{"compound": "GaN", "system": "platinum atom occupying a gallium lattice site, neutral defect with 3 unpaired electrons", "method": "HSE06 hybrid DFT", "smallest eigenvalue of the on-site force-constant matrix of Pt [eV/Å²]": 10.9, "on-site force constant of Pt along the intermediate principal axis [eV/Å²]": 10.9, "on-site IFC of Pt (stiffest axis) [eV/Å²]": 11.7}
{"compound": "β-SiC", "system": "platinum atom occupying a silicon lattice site, charge state +2", "method": "HSE06 hybrid DFT", "remark": "from a small supercell, whose images affect the defect strongly", "isotropic on-site force constant of Pt [eV/Å²]": 20.7}
{"compound": "AlN", "system": "platinum atom occupying an aluminum lattice site, neutral defect with 3 unpaired electrons", "method": "DFT (PBEsol)", "smallest eigenvalue of the on-site force-constant matrix of Pt [eV/Å²]": 9.8, "on-site force constant of Pt along the intermediate principal axis [eV/Å²]": 9.8, "on-site IFC of Pt (stiffest axis) [eV/Å²]": 10.5}